hexagonal FeS (P63/mmc) was studied in HSE06 hybrid DFT (remark: doubtful: a missing or small moment may come from starting with too little spin, or none), where its calculated band gap equals 0.48 eV. In experiments on FeS (P-62c), the band gap is 0.1 eV (p-type).